Within r2SCAN, the Yb-Au compound YbAu2 (P6/mmm) is found to have a formation energy of -0.95 eV atom⁻¹.
Within PBEsol+DMFT, VSCl (C2/m) is found to have a largest persistent d-electron local moment in the paramagnet of 0.748 Bohr magnetons, a largest instantaneous d-electron local moment of 1.915 Bohr magnetons and a quasiparticle mass enhancement of 1.952.
Al2Hf6NP (C2/m) was studied in r²SCAN+SOC, where its computed Eg equals 0.00 eV.
Within r2SCAN, Ge2Pb2Si (Cm) (uniaxial [100] strain of +2%) is found to have an average volume per atom of 29.0 Å3/atom.
Within rev-vdW-DF2, Fe8S4Se3Te (I4mm) (uniaxial [100] strain of +3.6%) is found to have an average volume per atom of 17.6 Å3/atom.
BaI2MgS2Sr (I4mm) was studied in MVS, where its computed Eg equals 3.06 eV.
the Lu-In-Ga compound Lu2InGa (P4/mmm) was studied in LDA, where its computed Eg equals 0.00 eV.
Within PET-OMat-S (machine-learned potential), AgCd2AlSe4 (Cm) (+3% uniaxial strain along [100], other dimensions held) is found to have a strain-induced change in total energy of 5.155 meV/atom and a σ (uniaxial, tension positive) of 1.956 GPa.